[OFR2] IrAgBi2O8 (P2/m): density of electronic states g(E) within roughly 0.4 eV on either side of the Fermi level = 0.458 states/eV per atom
[PBEsol] VIr3 (Pm-3m), Ga substituting for Ir, 1 in 24: density of electronic states g(E) within roughly 0.4 eV on either side of the Fermi level = 0.715 states/eV per atom